Simulation summary

Within r2SCAN+rVV10//rev-vdW-DF2, the Si-terminated HfSi(210) slab with CH$_3$Br adsorbed (bulk axes b < c < a) (remark: the same calculation in rev-vdW-DF2 missed its lab check on binding energies) is found to have an adsorption free energy in the harmonic approximation at 200 °C and 10 Pa of 0.19 eV, an adsorption free energy in the harmonic approximation at 300 °C and 10 Pa of 0.41 eV and an adsorption free energy in the harmonic approximation at 400 °C and 10 Pa of 0.63 eV.
Within transition-state theory on r2SCAN+rVV10, the etch step (*Si)3CH + CH3(g) → (*Si)3C• + CH4(g) (CH3• taking H) on SiC (4H polytype, (000$\bar{1}$) surface, each top C singly H-terminated) (periodic slab with a lateral area of 0.98 nm²) (remark: this method missed its lab check on barriers; on the hexagonally stacked one of this polytype's two terraces; semilocal DFT tends to lower or remove radicals' barriers) is found to have a decadic logarithm of the barrier-crossing frequency per vacant site in s⁻¹ from the gas at 1 Torr and 25 °C of 1.1, a decadic logarithm of the barrier-crossing frequency per vacant site in s⁻¹ from the gas at 1 Torr and 250 °C of 2.3, a decadic logarithm of the barrier-crossing frequency per vacant site in s⁻¹ from the gas at 1 Torr and 600 °C of 3.1 and a log10 of the elementary-step rate constant in s⁻¹ from the adsorbed state at T = 25 °C of 6.9.
Within r2SCAN+rVV10, calcium-doped HfO$_2$, antipolar orthorhombic phase (Pbca), 6.25% of cation sites doped, 3.12% of oxygen sites vacant as compensation (coherent with the (111) plane of the polar phase at 0% biaxial strain, in its own most stable orientation, one SQS supercell (Hf$_{30}$Ca$_2$O$_{62}$)) (remark: not checked against measurements) is found to have a shortest edge length of the pseudo-cubic unit cell of 5.001 angstrom, a b$_{pc}$ (a$_{pc}$ ≤ b$_{pc}$ ≤ c$_{pc}$) of 5.089 angstrom and a longest cell edge in the pseudocubic setting of 5.240 angstrom.
the aqueous cleavage of the Si-O bond of Si(CH3)2(OH)-OSiH3 (a cluster model of a low-k organosilicate) by water (helped by NH3) (3 further explicit waters, etchant at 1 mol/L, associative path) was studied in ωB97M-V/SMD//B3LYP-D4 (remark: this method missed its lab check), where its gas-phase electronic contribution to ΔG‡ at 25 °C equals 9.1 kJ mol⁻¹, its continuum solvation contribution to the Gibbs energy of activation at 25 °C equals -0.9 kJ mol⁻¹, its ZPE correction to the activation free energy at 25 °C equals 15.7 kJ mol⁻¹, its ΔH$_{therm}$ contribution to ΔG‡(25 °C) equals -5.2 kJ mol⁻¹ and its entropic contribution (−TΔS‡) to the Gibbs free energy of activation at 25 °C equals 65.2 kJ mol⁻¹.
Within r2SCAN with HSE06 band edges, Mn$_{\mathrm{i}}$ in alpha-Ga$_2$O$_3$ in R$\bar{3}$c, #167 (remark: a lower state may be missing; a further charge may be stable) is found to have an upper limit of the stable charge-state range of 4 e and a lower end of the stable charge-state range of 0.00 e.
the gas-phase oxidative addition PtCl2(CO)2 + PH3 → PtH(PH2)Cl2(CO)2 was studied in r2SCAN-D4//ωB97X-D3(BJ) (remark: the same calculation in ωB97M-V missed its lab check on activation energies), where its ΔH‡(298 K) relative to separated reactants on the singlet surface equals 128.5 kJ mol⁻¹.
Within RPBE ΔSCF on r2SCAN+rVV10 geometries, an N atom (bonded to 2 C and Zr, and to Rh of the surface; one of 3 alike) of intact adsorbed ZrCp(NMe2)3 on pristine Rh(111) (1.01 nm⁻² coverage) (remark: not checked against measurements) is found to have a core-level N 1s binding-energy shift (relative to N bonded to 2 C and Zr in gaseous ZrCp(NMe2)3, a mean over 3 such atoms, after adding the adsorbate-free surface's work function) of 0.96 eV.
Within RPBE//rev-vdW-DF2, CHCHCCHCC_ads on iridium (100) (remark: the same calculation in rev-vdW-DF2 missed its lab check) is found to have a ΔE$_{form}$ (ref. CH$_4$(g) and H$_2$(g)) of 7.42 eV.
Within ωB97M-V//r2SCAN+rVV10, InMe3 adsorbed on amorphous Si3N4 with 4.3 F and 4.3 NH per nm² (coverage 0.86 per nm², intact) (remark: not checked against measurements; one small patch, and a learned potential made the glass; the surface is metastable, as it has a lower form) is found to have an adsorption energy, negative when adsorption is favourable of -0.88 eV.
Within PBEsol on rescaled r2SCAN geometries, Cl bound to the Nb vacancy in Nb$_4$N$_3$ in I4/mmm, #139 (most stable of the nonequivalent Nb vacancy sites, Cl with 5 Nb and 8 N neighbors, including vacancy formation, Cl and Nb chemical potentials set by Cl$_2$ gas and pure Nb) (remark: not checked against measurements) is found to have an energy of solution ΔE$_{sol}$ (ZPE not included) of 1.87 eV and a ZPE-corrected solution energy (ZPE from r2SCAN) of 1.91 eV.
An O atom (bonded to 1 In and 2 Ga; 3.03 Å from the defect) at interstitial H (charge -1; as a hydroxyl; nearest metals In at 2.5 Å, In at 2.6 Å, In at 2.6 Å, Ga at 2.7 Å and Zn at 3.0 Å) in amorphous InGaZnO_x (In/Ga/Zn molar ratio 5/1/3) was studied in HSE06 on r2SCAN geometries (remark: such values missed their lab check; a learned potential made the glass; it may ionize in a larger cell; metals trap two of the electrons, and in HSE06 such forms are almost never as stable as charge +1), where its C_Q(¹⁷O) equals 5.21 MHz.
Zn_Al near the a-Al$_2$O$_3$/a-In$_3$GaZn$_2$O$_8$ interface (0.3 Å from interface 1 in a-In$_3$GaZn$_2$O$_8$, coordinated by 5 O) was studied in HSE06 (remark: one site in one model; a metastable level; this method missed its lab check; includes rebonding), where its vertical defect level above the valence band edge of amorphous In$_3$GaZn$_2$O$_8$, charge state 0 to -1 equals 2.84 eV, its relaxation energy after the vertical transition from charge 0 to -1 equals 1.81 eV and its ΔQ = (Σ m$_i$ ΔR_i²)^½ between charge states 0 and -1 equals 9.3 amu^½ Å.